Calculated properties

Within HSE06 + SOC, In for Ge in plane 1 (site 2, with 2 Ti, 2 Ge and 2 Si as neighbours) at a contact of amorphous Ti0.50(Si,Ge)0.50 on Si0.5Ge0.5, sample 4 is found to have a bulk-to-site segregation energy of -0.85 eV and an n-SBH change of 0.096 eV. Within r²SCAN (VASP, unrelaxed, cutoff ev: 450, datasets: semicore), the P_Si defect with 1 Ti and 4 Si in its coordination shell at site 5 in plane 1 of the Si/a-Ti0.50Si0.50 junction (wide sample 6) is found to have a bulk-to-site segregation energy of -0.4 eV and an n-SBH change of -0.098 eV. the antimony impurity occupying silicon site 4 in plane 2, surrounded by 4 Si, at an amorphous Mo0.33Si0.67 contact on silicon (sample 2) was studied in r²SCAN (our DFT code, on VASP's structure, k points: 4), where its bulk-to-site segregation energy equals -0.86 eV and its n-SBH change equals -0.255 eV. Ga for Si in plane 4 (site 1, with 2 Ge and 2 Si as neighbours) at a contact of amorphous Ti0.50(Si,Ge)0.50 on Si0.5Ge0.5, sample 14 was studied in r²SCAN (VASP, unrelaxed), where its bulk-to-site segregation energy equals -0.27 eV and its n-SBH change equals 0.682 eV. Within HSE06 + SOC, the boron impurity occupying silicon site 1 in plane 2, surrounded by 4 Si, at an amorphous Ni0.50Si0.50 contact on silicon (sample 1) is found to have a bulk-to-site segregation energy of -0.64 eV and an n-SBH change of 0.244 eV. Si0.5Ge0.5 contacted by amorphous Ti0.62(Si,Ge)0.38 (sample 1) with B in place of Ge at site 2 of plane 2 (neighboring atoms: 2 Ge, 2 Si) was studied in r²SCAN (VASP, unrelaxed, k points: 4), where its bulk-to-site segregation energy equals -0.08 eV and its n-SBH change equals 0.249 eV. Within r²SCAN (our DFT code, on VASP's structure), Ga for Si in plane 2 (site 3, with 1 Ti and 4 Si as neighbours) at a contact of amorphous Ti0.50Si0.50 on Si, sample 7 is found to have a bulk-to-site segregation energy of -1.12 eV and an n-SBH change of 0.190 eV. Within HSE06 + SOC, S for Si in plane 2 (site 2, with 4 Si as neighbours) at a contact of amorphous Ni0.50Si0.50 on Si, sample 4 is found to have a bulk-to-site segregation energy of -1.80 eV and an n-SBH change of -0.645 eV. Within HSE06 + SOC, the aluminum impurity occupying silicon site 1 in plane 3, surrounded by 4 Si, at an amorphous Ti0.50Si0.50 contact on silicon (sample 2) is found to have a bulk-to-site segregation energy of -1.35 eV and an n-SBH change of 0.275 eV. As_Ge on the film side of the a-Ti0.62(Si,Ge)0.38/Si0.5Ge0.5 contact (sample 1, site 4, neighbors: 4 Ti + 1 Ge + 2 Si) was studied in HSE06 + SOC, where its bulk-to-site segregation energy equals -1.20 eV and its n-SBH change equals -0.006 eV. Within HSE06 + SOC, the boron impurity occupying silicon site 2 in plane 5, surrounded by 4 Si, at an amorphous Ti0.50Si0.50 contact on silicon (sample 10) is found to have a bulk-to-site segregation energy of -0.6 eV and an n-SBH change of 1.276 eV. Se for Ge in plane 5 (site 8, with 1 Ge and 3 Si as neighbours) at a contact of amorphous Ti0.50(Si,Ge)0.50 on Si0.5Ge0.5, wide sample 3 was studied in r²SCAN (VASP, relaxed, k points: 3), where its bulk-to-site segregation energy equals -0.65 eV, its n-SBH change equals -0.591 eV and its extra volume due to the impurity atom equals 5.33 Å3. Within r²SCAN (our DFT code, on VASP's structure, k points: 4), the arsenic impurity occupying silicon site 1 in plane 4, surrounded by 4 Si, at an amorphous Ti0.33Si0.67 contact on silicon (sample 3) is found to have a bulk-to-site segregation energy of -0.43 eV and an n-SBH change of -0.839 eV. Within HSE06 + SOC, Si0.5Ge0.5 contacted by amorphous Ti0.50(Si,Ge)0.50 (sample 4) with Sb in place of Ge at site 3 of plane 4 (neighboring atoms: 1 Ge, 3 Si) is found to have a bulk-to-site segregation energy of -0.49 eV and an n-SBH change of -0.519 eV. sample 11 of silicon contacted by amorphous Ti0.50Si0.50 with the Si atom at site 3 of plane 2 (adjacent to 3 Ti and 3 Si) replaced by Se was studied in r²SCAN (our DFT code, on VASP's structure), where its bulk-to-site segregation energy equals -1.83 eV and its n-SBH change equals -0.037 eV. Within HSE06 + SOC, an amorphous Ti0.50(Si,Ge)0.50 contact on Si0.5Ge0.5 (sample 17) with C in place of the plane-1 Si atom at site 1 (adjacent to 1 Ti, 1 Ge and 3 Si) is found to have a bulk-to-site segregation energy of -0.63 eV and an n-SBH change of 0.236 eV. Within PET-MAD (a learned potential, unrelaxed), the antimony impurity occupying silicon site 4 in plane 3, surrounded by 4 Si, at an amorphous Ti0.50Si0.50 contact on silicon (sample 14) is found to have a bulk-to-site segregation energy of -0.31 eV. the tin impurity occupying silicon site 1 in plane 4, surrounded by 4 Si, at an amorphous Zr0.50Si0.50 contact on silicon (sample 2) was studied in HSE06 + SOC, where its bulk-to-site segregation energy equals 0.16 eV and its n-SBH change equals -0.029 eV. sample 11 of silicon contacted by amorphous Ti0.50Si0.50 with the Si atom at site 3 of plane 2 (adjacent to 3 Ti and 3 Si) replaced by S was studied in r²SCAN (our DFT code, on VASP's structure), where its bulk-to-site segregation energy equals -2.29 eV and its n-SBH change equals -0.02 eV. P for Si in the film (site 19, with 7 Ti, 1 Ge and 1 Si as neighbours) at a contact of amorphous Ti0.50(Si,Ge)0.50 on Si0.5Ge0.5, wide sample 3 was studied in HSE06 + SOC, where its bulk-to-site segregation energy equals -1.13 eV and its n-SBH change equals -0.002 eV. Al replacing Ge in layer 2 at an amorphous Ti0.33(Si,Ge)0.67 contact to Si0.5Ge0.5 (sample 4, site 4, nearest neighbours: 1 Ti, 3 Ge, 1 Si) was studied in r²SCAN (VASP, relaxed, k points: 4), where its bulk-to-site segregation energy equals -0.89 eV, its n-SBH change equals 0.280 eV and its extra volume due to the impurity atom equals -0.154 Å3. the antimony impurity occupying silicon site 1 in plane 2, surrounded by 4 Si, at an amorphous Co0.50Si0.50 contact on silicon (sample 4) was studied in r²SCAN (VASP, relaxed), where its bulk-to-site segregation energy equals -0.74 eV, its n-SBH change equals -0.340 eV and its extra volume due to the impurity atom equals 7.54 Å3. Within HSE06 + SOC, Si0.5Ge0.5 contacted by amorphous Ti0.33(Si,Ge)0.67 (sample 4) with S in place of Ge at site 3 of plane 4 (neighboring atoms: 1 Ge, 3 Si) is found to have a bulk-to-site segregation energy of -0.57 eV and an n-SBH change of -0.296 eV. an atom of tin inserted among 4 Ti and 5 Si neighbours in a void of the amorphous Ti0.50Si0.50 contact film on Si (sample no. 23, site no. 1) was studied in HSE06 (our DFT code, unrelaxed, k points: 2, spin orbit: False), where its bulk-to-site segregation energy equals 0.79 eV and its n-SBH change equals -0.187 eV. B substituting for Ge on the film side of the interface between Ge and amorphous Ti0.50Ge0.50 (sample 3, site 5, coordinated by 5 Ti and 3 Ge) was studied in r²SCAN (VASP, relaxed), where its bulk-to-site segregation energy equals 0.44 eV, its n-SBH change equals 0.013 eV and its extra volume due to the impurity atom equals -4.75 Å3. Within r²SCAN (VASP, unrelaxed, k points: 4, spin orbit: False), the antimony impurity occupying germanium site 1 in plane 3, surrounded by 4 Ge, at an amorphous Ti0.50Ge0.50 contact on germanium (sample 2) is found to have a bulk-to-site segregation energy of -0.48 eV and an n-SBH change of -0.435 eV. Within r²SCAN (VASP, relaxed), the boron impurity occupying silicon site 1 in plane 3, surrounded by 4 Si, at an amorphous Co0.50Si0.50 contact on silicon (sample 3) is found to have a bulk-to-site segregation energy of -0.21 eV, an n-SBH change of 0.510 eV and an extra volume due to the impurity atom of -10.5 Å3. Within HSE06 + SOC, sample 1 of silicon contacted by amorphous Co0.50Si0.50 with the Si atom at site 2 of plane 1 (adjacent to 3 Co and 4 Si) replaced by Ga is found to have a bulk-to-site segregation energy of -0.81 eV and an n-SBH change of 0.02 eV. Sb for Si in plane 5 (site 1, with 4 Si as neighbours) at a contact of amorphous Pt0.50Si0.50 on Si, sample 1 was studied in r²SCAN (our DFT code, on VASP's structure, spin orbit: False), where its bulk-to-site segregation energy equals -0.54 eV and its n-SBH change equals -1.381 eV. Within HSE06 + SOC, Se in a void of the film (site 3, with 2 Hf and 5 Si as neighbours) at a contact of amorphous Hf0.50Si0.50 on Si, sample 4 is found to have a bulk-to-site segregation energy of -0.68 eV and an n-SBH change of -0.045 eV. Within r²SCAN (our DFT code, unrelaxed, k points: 3, spin orbit: False), the indium atom replacing silicon at film site 10, with 5 titanium and 3 silicon neighbours, in wide sample 6 of an amorphous Ti0.50Si0.50 contact to silicon is found to have a bulk-to-site segregation energy of -0.33 eV and an n-SBH change of 0.001 eV. Within r²SCAN (VASP, unrelaxed, spin orbit: False), B for Si in plane 1 (site 2, with 3 Hf and 3 Si as neighbours) at a contact of amorphous Hf0.50Si0.50 on Si, sample 3 is found to have a bulk-to-site segregation energy of -1.30 eV and an n-SBH change of 0.097 eV.